Calculated properties

crystal  functional  remark  shortest interfacial Mo–Si bond, adsorbate Mo to surface Si [Å]  shortest bond from adsorbate Mo to surface Mo [Å]  shortest interfacial C–Mo bond, adsorbate C to surface Mo [Å]  shortest interfacial O–Mo bond, adsorbate O to surface Mo [Å]  shortest interfacial C–Si bond, adsorbate C to surface Si [Å]  maximum Mo-C bond length within the adsorbate [Å]
Mo(CO)₅ adsorbed on the (110) facet of tetragonal-phase MoSi₂ terminated by molybdenum and silicon  rev-vdW-DF2  a pose with a barely broken bond is lower; some starts fell apart, so it may be short-lived  2.48  3.04  2.03  2.13  1.98  2.67